Calculated properties

With RPBE//rev-vdW-DF2, we obtain for the dissociation of adsorbed CHCHCHCCH into adsorbed CHCCH and C$_{2}$H$_{2}$ on the Si-terminated TaSi$_{2}$(10-12) surface (remark: not checked against measurements; the surface itself rearranges) a reaction energy (each species adsorbed separately) of -0.15 eV. Calculations on a Ga atom (bonded to 4 O; 2.89 Å from the defect) at an O vacancy holding one H (charge +1; as H on metal; the missing O was bonded to 2 In and 1 Ga; nearest metals In at 2.0 Å, In at 2.2 Å, Ga at 2.9 Å, Ga at 3.1 Å and Zn at 3.2 Å) in amorphous InGaZnO4 of low density (5.53 g/cm³) with LAK on r2SCAN geometries (remark: such values missed their lab check; a learned potential made the glass) yield a quadrupole coupling C_Q of ⁷¹Ga of 14.5 MHz. With HSE06, we obtain for an As dangling bond (backed by two Ga) with added Cl near the interface of Al2O3 on As-terminated GaAs(001) (0.7 Å into the GaAs from interface 1, the upper As-terminated (001) face of GaAs against Al2O3) (remark: one site in one model; the passivant doesn't stay bonded at the defect; the defect moves or rebonds away from this site) a net spin moment (charge state 0) of 0.00 μB, a length of the Cl atom's shortest bond, to Al (charge state 0) of 2.32 Å and an intrinsic atomic orbital (IAO) charge of the Cl atom (charge state 0) of -0.33 e. With rev-vdW-DF2, we obtain for the reaction of adsorbed N,N'-dimethylacetamidinate with adsorbed NH$_{3}$ to give adsorbed N,N'-dimethylacetamidine and adsorbed NH$_{2}$ on Ir(111) (HMe-amd: N,N'-dimethylacetamidine, Me-amd: N,N'-dimethylacetamidinate) (remark: not checked against measurements) a reaction energy (each species adsorbed separately) of 0.44 eV. With PBE0-D3(BJ)//ωB97X-D3(BJ), we obtain for the gas-phase dissociation MoO2(OiPr) → MoO(OiPr) + O (remark: not checked against measurements) a bond dissociation energy at 0 K of 6.16 eV. With harmonic transition-state theory on optB88-vdW//rev-vdW-DF2, we obtain for decomposition of adsorbed CNH$_{2}$ to adsorbed NH$_{2}$ and adsorbed atomic carbon on Al/Ni-terminated NiAl(110) (remark: the same calculation in rev-vdW-DF2 missed its lab check on barriers) a log10 of the forward rate constant in s⁻¹ (200 °C) of 6.5, a log10 of the forward rate constant in s⁻¹ (300 °C) of 7.6, a log10 of the forward rate constant in s⁻¹ (400 °C) of 8.3 and a log10 of the backward rate constant in s⁻¹ (300 °C, per site at unit coverages) of 4.2. With detailed balance with unit sticking on r2SCAN+rVV10//rev-vdW-DF2, we obtain for CH3C(CH3)NH adsorbed on Mo(111) (remark: the same calculation in rev-vdW-DF2 missed its lab check on binding energies) a log10 of the desorption rate constant in s⁻¹ (200 °C) of -6.7, a log10 of the desorption rate constant in s⁻¹ (300 °C) of -2.4 and a log10 of the desorption rate constant in s⁻¹ (400 °C) of 0.6. Calculations on outward diffusion of F at the Al-terminated θ-CuAl2(001) surface (1.4 F atoms/nm², from its most stable site up to 2.15 Å deep to that on the surface) with rev-vdW-DF2 (remark: not checked against measurements; run without spin, though it may be magnetic) yield a rate prefactor (300 °C) of 1.1e+13 s⁻¹. Calculations on the boron-magnesium pair (B$_{\mathrm{Si}}$–Mg$_{\mathrm{Si}}$) in low quartz (SiO$_{2}$) (charge -1, C1 symmetry, local vibrational mode: the 2nd highest of 4) with r2SCAN (remark: its lab check passed, but had no case like this) yield a harmonic wavenumber of 1360 cm-1 and a harmonic wavenumber (¹⁰B in place of ¹¹B at the defect's B) of 1397 cm-1. With rev-vdW-DF2, we obtain for the band of the N-H stretch of weakly hydrogen-bonded NH bonded to two Si (3 modes per cell) at the reacting site before the step N-H* + Hf(OMe)4 → N-Hf(OMe)3* + MeOH on β-Si$_{3}$N$_{4}$(0001) (NH$_{2}$: 6.0 nm⁻², NH: 6.0 nm⁻²) (supercell cross-section 1.5 nm²) a mean length of the stretching bonds of 1.032 Å. Calculations on a free pair of neutral oxygen and niobium atoms (lowest-lying state found, taken as positive with the positive pole at Nb) with scalar-relativistic r2SCAN yield a dipole moment (1 Å apart) of -2.90 D, a dipole moment (1.1 Å apart) of -1.97 D, a dipole moment (1.2 Å apart) of -0.92 D, a dipole moment (1.3 Å apart) of 0.14 D and a dipole moment (1.4 Å apart) of 1.15 D. Calculations on the gas-phase reaction Sr(mmp)2 → Sr(mmp) + mmp (mmp: 1-methoxy-2-methyl-2-propoxo) with PBE0-D3(BJ) yield a shortest Sr-O distance to the leaving ligand in the reactant of 2.264 Å, a longest Sr-O distance to the leaving ligand in the reactant of 2.553 Å, a total Wiberg-Mayer bond order to the leaving ligand of 0.33, a Bader charge on the leaving ligand in the reactant of -0.82 e and an electronic dissociation energy to unrelaxed fragments of 444 kJ/mol. With B3LYP-D4/C-PCM, we obtain for Si–N bond cleavage in Si(OH)$_{3}$-N(SiH$_{3}$)$_{2}$ (silicon nitride cluster model) via acid hydrolysis with aqueous H$_{3}$O⁺ (3 additional explicit H₂O, etchant at 1 mol L⁻¹, associative reaction path) (remark: this method missed its lab check; ωB97M-V's Si-N barriers are far below those from measured etch rates) a Gibbs energy rise at 25 °C (between the two points that set ωB97M-V's barrier) of 74.0 kJ/mol. Calculations on the 180° domain wall on (110) in polar orthorhombic (Pca21) HfO2 (with the tetragonal pattern reversed and the polar layers in register) with HSE06 on r2SCAN+rVV10 geometries (remark: not checked against measurements) yield a wall energy of 205.8 mJ/m². With r2SCAN+rVV10, we obtain for one Ir atom on free-standing monolayer 1H-MoS2 with O in place of both S atoms of one column (at the transition state for passing through) a shortest Ir-Mo distance of 2.31 Å and a deformation energy of the sheet of 7.21 eV. Calculations on the reaction Mg(CH3)* + F* → Mg vacancy + MgF(CH3)(g) at a top Mg atom (originally bonded to 5 F) on MgF$_{2}$(110) (1.58 nm^2 surface supercell) with RPBE//r2SCAN+rVV10 (remark: not checked against measurements; a state may be metastable) yield a desorption energy of the etch product of 2.72 eV.